- unsupported (001) nanosheet of 6 cation layers taken from the θ polymorph of Al2O3 (C2/m), indexed on a 11.8 × 2.9 × 5.6 Å cell, 2×1 cell, with 1 × (O replaced by 2 F) on each face per 34 Å² cell: r2SCAN+rVV10 (remark: not checked against measurements) average surface M–O_4c bond length 1.94 Å, average q_Bader of surface O bound to 4 cations -1.68 e
- HCl(a) → Cl(a) + H(a) on the Ir(111) surface predosed with oxygen to a coverage of 5.8 atoms/nm², slab cell with a surface area of 1.03 nm²: RPBE//rev-vdW-DF2 (remark: any barrier to entering the layer is left out) transition-state energy referenced to the vapour-phase reactant 0.29 eV
- lanthanum oxide (La2O3) [P-3m1], A-type structure, in tension along [10-10], other stresses relaxed: r²SCAN lateral strain in the [-12-10] direction at 15% elongation -6.8 %, lateral strain in the [-12-10] direction at 17.5% elongation -7.4 %, lateral strain in the [-12-10] direction at 20% elongation -7.9 %, lateral strain in the [-12-10] direction at 22.5% elongation -8.0 %, lateral strain in the [-12-10] direction at 24% elongation -7.9 %, lateral strain in the [-12-10] direction at 25% elongation -7.8 %
- α-cristobalite SiO2(101) with 4.9 Q³ silanols/nm², C atom (in a molecule with no bond to the surface; bonded to H, 2 C and Co; one of 5 alike) of intact adsorbed CoCp(CO)2, θ = 0.61 nm⁻²: HSE06 ΔSCF on r2SCAN+rVV10 geometries (remark: not checked against measurements) core-level C 1s binding-energy shift (relative to C bonded to H, 2 C and Co in gaseous CoCp(CO)2) -0.05 eV
- rutile TiO2 with 1 Sr_Ti and 2 H_i per 8-f.u. cell, Cm symmetry, lowest in energy of the configurations tested, zero-stress cell, axes as in ideal rutile (a ≤ b), single domain at constant strain and 0 K: r2SCAN+rVV10 with PBEsol's Born charges and ε∞ (remark: this method missed its lab check; the rutile cell is partly reconstructed; functionals disagree on how polar it is; undoped rutile TiO2 comes out much too soft) Tr(ε_static)/3 41.5, static dielectric constant along a 42.8, static relative permittivity along the b axis 46.1, static dielectric constant along c 35.5
- reaction SiCl2Br(g) → SiClBr(g) + Cl(g): CCSD(T)//ωB97X-D3(BJ) (remark: not checked against measurements) BDE(0 K) 2.79 eV
- gas-phase reaction RuCl4 → RuCl3 + Cl: ωB97M(2)//PBE0-D3(BJ) (remark: not checked against measurements; a ground state's spin is unsure) BDE_298 256.6 kJ mol⁻¹
- amorphous InGaZnO4 with 6.9 OH per nm², N atom (bonded to 2 H and N, and to Ga of the surface; donating 2 H bonds to O) of intact adsorbed N2H4, coverage 0.86 per nm²: PBEsol ΔSCF on r2SCAN+rVV10 geometries (remark: not checked against measurements; one small patch, and a learned potential made the glass; the surface is metastable, as it has a lower form) BE(N 1s) − BE(N 1s, N bonded to 2 H and N in N2H4 gas) -0.96 eV
- gas-phase reaction WOF4 → WF4 + O: r2SCAN+rVV10//PBE0-D3(BJ) (remark: not checked against measurements) ΔH_298K of reaction 727.6 kJ mol⁻¹
- amorphous Si3N4 with 4.3 NH2 and 4.3 NH per nm², reaction N-H* + SiMe2Cl2 → N-SiMe2Cl* + HCl (SiMe2Cl2 = dichlorodimethylsilane), 1.16 nm² cell: optB88-vdW//r2SCAN+rVV10 (remark: not checked against measurements; its edge-sharing tetrahedra may be unusually reactive; one patch of a glass that a learned potential made; other bonds change too; the adsorbed by-product has given its proton to another atom; the slab has a lower form) reaction energy from the separated reactants to the adsorbed products -1.34 eV, gaseous product desorption energy 1.01 eV
- (110) surface of silicon with every outermost atom terminated by a single hydrogen atom, etch step (*Si)(*SiH)2SiH + HF(g) → (*SiH)2SiHF + *SiH (HF breaking the Si-Si back bond), A_cell = 1.25 nm²: transition-state theory on HSE06-D3(BJ)//r2SCAN+rVV10 with a CCSD(T) cluster correction (remark: r2SCAN+rVV10 missed its lab check on barriers) log10(r/s⁻¹) for barrier crossing per vacant site from the gas at 1 Torr and 25 °C -30.9, log10(r/s⁻¹) for barrier crossing per vacant site from the gas at 1 Torr and 250 °C -16.2, log10(r/s⁻¹) for barrier crossing per vacant site from the gas at 1 Torr and 600 °C -8.3, log10 k (k in s⁻¹, reaction from the adsorbed state, 25 °C) -24.0
- bare (100) face of TiN, reaction Ru(EtCp)2 → C14H17Ru* + H* (by C-H scission, on the surface's metal atoms; Ru(EtCp)2 = bis(ethylcyclopentadienyl)ruthenium) at a full inhibitor layer of 1,2,4-triazole (bound by triazole → C2H2N3* + ½ H2; 5.6 per nm²), at a gas pressure of 10 Pa, in a 1.78 nm² simulation cell: transition-state theory on optB88-vdW//r2SCAN+rVV10 (remark: not checked against measurements; from a constrained structure, not a true saddle; the final products' energy is unknown; with estimated vibrations) log10 of the site-normalised net rate (s⁻¹) at 150 °C, parallel reactions not considered -30.7, log10 of the site-normalised net rate (s⁻¹) at 250 °C, parallel reactions not considered -25.0, log10 of the site-normalised net rate (s⁻¹) at 350 °C, parallel reactions not considered -21.1
- thermal ALD of WSi2 on Si-terminated tetragonal WSi2(112) from WOF4, then Si3H8, doses: 10 Pa for 2 s then 100 Pa for 10 s, with 5 s purges: a mean-field microkinetic model on optB88-vdW//rev-vdW-DF2 (worse than guessing on published processes) (remark: this model missed its lab check; some by-products' volatility is assumed; saturation is unsure, as dense layers rebuild the surface; no growth of WSi2, with solid SiO2 favoured; that may be false, as this functional puts deposition too far uphill; not yet steady) net Si growth per cycle at 200 °C 0.00 atoms/nm², net W growth per cycle at 200 °C 0.013 atoms/nm²
- gas-phase dissociation HfCpH3⁺ (rearranged) → HfCpH2 + H⁺: ωB97M-V//ωB97X-D3(BJ) (remark: not checked against measurements) dissociation energy D_0 8.85 eV
- Σ73 (981)[-111] symmetric tilt grain boundary in fcc Cu: r²SCAN (remark: may include another fault beside the boundary; a lower structure may exist; may depend on the cell's size) shortest Cu-Cu contact 2.29 Å
- isolated neutral Xe–Hg atom pair, most stable electronic state found, E = 0 for the dissociated atoms: scalar-relativistic PBE0 (remark: not checked against measurements) pair potential V(r) at r = 0.4 Å 9117.9 eV, pair potential V(r) at r = 0.45 Å 6396.1 eV, pair potential V(r) at r = 0.5 Å 4646.5 eV, pair potential V(r) at r = 0.6 Å 2610.3 eV, pair potential V(r) at r = 0.7 Å 1519.5 eV, pair potential V(r) at r = 0.8 Å 925.7 eV